Simulation summary

According to HSE06 ΔSCF, a Si atom (bonded to 4 N at 1.64 to 1.84 Å; 1.6 Å from the defect's centre; 3.9 Å into the amorphous Si3N4 from the interface) at an N dangling bond (backed by two Si) (charge -1; 4.4 Å into the amorphous Si3N4 from the interface) in a stack of SiO2 on Si3N4 (remark: atoms' shifts narrowly missed their lab check; one small model of the interface; the frozen core made Si's shifts 12% too large in test molecules) has a core-level Si 2p binding-energy shift (relative to the same atom without the defect) of -1.38 eV.

At the HSE level, a substitutional Au dopant next to an interstitial vanadium atom in diamond cubic Si (net spin 2 μB at charge 0 and 3 μB at charge -1) (remark: such values missed their lab check) shows an emission width at 0 K (electron capture at charge 0) of 0.12 eV and an emission width at 0 K (hole capture at charge -1) of 0.06 eV.

According to HSE06-D3(BJ)//r²SCAN+rVV10 with a CCSD(T) cluster correction, the reaction N-H* + GaMe3 → N-GaMe2* + CH4 (first ligand exchange) on NH2-terminated α-cristobalite SiO2(101) (4.9 groups per nm²) (1.63 nm² cell) (remark: r2SCAN+rVV10 missed its lab check on barriers; the surface is metastable, as it has a lower form) has an activation barrier (from the adsorbed state) of 1.61 eV, a transition-state energy (relative to the separated reactants) of 0.42 eV and a reverse barrier (from the adsorbed products) of 1.83 eV.

At the LC-ωPBE-D3(BJ)/SMD//B3LYP-D4 level, the breaking of the Hf-O bond by aqueous F⁻ in hafnium silicate modeled as the cluster HfF3-OSi(OH)3 (3 further explicit waters, etchant at 1 mol/L, a path on which the metal first binds the new group) (remark: this method missed its lab check; the metal has fewer neighbors than in many solids, so may react far more easily than its film; the metal may hold too few waters; ωB97M-V's barriers on metals are below measured ones; forms with a further bridge, which can be much lower, were left out) shows a Gibbs energy barrier at 25 °C (largest rise from the reactants or any minimum reached first) of 55.1 kJ/mol and a log10 of the Eyring rate per bond in s⁻¹ (25 °C, 1 mol/L of etchant) of 3.1.